Q: What does WC give for rock-salt scandium nitride (Fm3̄m)?
A: The Poisson's ratio (Hill average) is 0.191, the longitudinal speed of sound in a polycrystal is 9.976 km/s, the transverse speed of sound in a polycrystal is 6.168 km/s and the elastic Debye temperature is 905.8 K.
Measurements on ScN (Fm-3m) find a Debye temperature of 721 K.